{"compound": "a free-standing (110) film of 3 cation layers cut from monoclinic (P21/c) Hf0.5Zr0.5O2", "system": "Hf and Zr in alternate planes, bare", "method": "r²SCAN+rVV10", "remark": "not checked against measurements; it may have no barrier to the lower form; only metastable", "magnitude of the in-plane cation–anion polar displacement at the film center [Å]": 0.060, "magnitude of the out-of-plane cation–anion polar displacement at the film center [Å]": 0.065}
{"compound": "10-cation-layer rutile (P42/mnm) TiO2(100) slab in vacuum", "system": "unpassivated", "method": "r²SCAN+rVV10", "remark": "not checked against measurements", "magnitude of the in-plane cation–anion polar displacement at the film center [Å]": 0.055, "magnitude of the out-of-plane cation–anion polar displacement at the film center [Å]": 0.000}